First-principles data

dehydrated a-SiO₂ surface carrying free OH groups (1.4 per nm²) alongside strained, exposed Si atoms, surface Si atom (bonded to 4 O, and to P of the adsorbate; 1.5 Å below the adsorbate-free surface's top heavy atom) beside intact adsorbed PH3, coverage 0.69 × 10¹⁴ cm⁻²
functional: r²SCAN ΔSCF on r²SCAN+rVV10 geometries
remark: its lab check passed, but had no case like this; one small patch, and a learned potential made the glass; the surface is metastable, as it has a lower form
binding energy E_b of the silicon 2p3/2 level with respect to the vacuum level of the surface without adsorbates (calibrated to one measured line): 109.27 eV
Si 2p3/2 binding energy shift relative to the substrate peak: 0.45 eV
initial-state contribution to the Si 2p3/2 core-level shift relative to the substrate peak: 0.85 eV
Si 2p3/2 XPS shift due to final-state effects, measured from the substrate's own peak: -0.40 eV